DFT results

| formula | case | theory | slab HOMO energy vs. vacuum before the reaction step [eV] | energy of the lowest unoccupied state of the initial slab, referenced to vacuum [eV] | change in outward dipole moment per cell from the initial surface to the transition state [e Å] |
|---|---|---|---|---|---|
| single-silanol-terminated (101) surface of α-cristobalite SiO2 with a hydroxyl density of 4.9 nm⁻² | etch step (*O)3Si(CH3) + HCl(g) → (*O)2SiCl(CH3) + *OH (HCl breaking the Si-O back bond), 1.63 nm² cell | r2SCAN+rVV10 | -7.98 | -1.35 | -0.47 |